Simulation summary

## amorphous HfO2 with 6.7 OH per nm², (cyclopentadienyl)tris(dimethylamido)hafnium adsorbed on a full inhibitor layer of 1-octanethiol (bound by OctSH + OH* → C8H17S* + H2O; 4.2 per nm²), less one molecule per cell,, 1.19 nm² cell
transition-state theory on r²SCAN+rVV10 results
remark: not checked against measurements; one patch of a glass that a learned potential made; with estimated vibrations
activation energy of non-dissociative desorption at 250 °C (Arrhenius): 0.79 eV
log₁₀ of the Arrhenius prefactor for desorption of the intact molecule, in s⁻¹, at 250 °C: 19.1
log10 of the rate coefficient for molecular desorption in s⁻¹ at 150 °C: 9.7
log10 of the rate coefficient for molecular desorption in s⁻¹ at 250 °C: 11.5
log10 of the rate coefficient for molecular desorption in s⁻¹ at 350 °C: 12.7

## pristine W(110), reaction [C4H9S]* + HfCp2Me2 → Me* + [C4H9S]Hf(C5H5)2Me (HfCp2Me2 = bis(cyclopentadienyl)dimethylhafnium) at a full inhibitor layer of butanethiol (bound by BuSH → C4H9S* + ½ H2; 6.1 per nm²), less one molecule per cell,, in-plane cell area 1.48 nm²
optB88-vdW//r²SCAN+rVV10 results
remark: not checked against measurements; from a constrained structure, not a true saddle; the reference layer relaxed to a lower form
transition-state level, with the zero of energy at the separated reactants: 4.41 eV
activation energy Ea referenced to the adsorbed state: 5.19 eV

## bare (100) face of TiN, reaction [C4H9S]* + ZrCp(NMe2)3 → NMe2* + [C4H9S]Zr(C5H5)(NMe2)2 (ZrCp(NMe2)3 = (cyclopentadienyl)tris(dimethylamido)zirconium) at a full inhibitor layer of butanethiol (bound by BuSH → C4H9S* + ½ H2; 5.6 per nm²), in-plane cell area 1.78 nm²
r²SCAN+rVV10 results
remark: not checked against measurements; a structure isn't fully relaxed; from a constrained structure, not a true saddle; the reference layer relaxed to a lower form
transition-state level, with the zero of energy at the separated reactants: 6.67 eV
activation energy Ea referenced to the adsorbed state: 7.22 eV

## amorphous SiO2 with 4.1×10¹⁴ OH/cm², reaction O-H* + NiCp2 → O-Ni(C5H5)* + CpH (NiCp2 = bis(cyclopentadienyl)nickel) at a full inhibitor layer of (dimethylamino)trimethylsilane (bound by SiMe3(NMe2) + H* → SiC3H9* + C2H7N; 2.8 per nm²), in-plane cell area 1.45 nm²
HSE06-D3(BJ)//r²SCAN+rVV10 results
remark: not checked against measurements; one patch of a glass that a learned potential made; the slab has a lower form
transition-state level, with the zero of energy at the separated reactants: 2.27 eV
activation energy Ea referenced to the adsorbed state: 2.86 eV
ΔETS, inhibited minus uninhibited surface, each at its best site: 2.14 eV
energy change of reaction from isolated reactants to adsorbed products: 1.29 eV
overall reaction energy, separated reactants to separated products: 1.09 eV